Computed values

AlGaP₂O₈ (C2, no. 5) (2/2 superlattice) was studied in LDA, where its mean separation ⟨d⟩ between gallium and its 4 closest neighbors equals 1.811 angstrom and its mean separation ⟨d⟩ between aluminum and its 4 closest neighbors equals 1.734 angstrom.

Within rev-vdW-DF2, TiReS₂Te₂ (P3m1, no. 156) is found to have a mean density of states in a window of roughly ±0.4 eV centred on EF of 0.822 states/eV per atom.